polar o-ZrO₂ with 6.25% of the cations replaced by Sc and 1.56% of the O sites left vacant as compensation, (001) film, -3% epitaxial strain, one Zr₃₀Sc₂O₆₃ SQS supercell by LDA (remark: not checked against measurements) => lattice constant a 5.045 Å, lattice constant b 4.865 Å, lattice constant c 5.153 Å
zirconium thallium carbide MAX phase by r²SCAN => lattice constant a 3.380 Å, lattice constant c 15.002 Å [observed: a = 3.36, c = 14.79 Å (Cr2AlC type (H-phase))]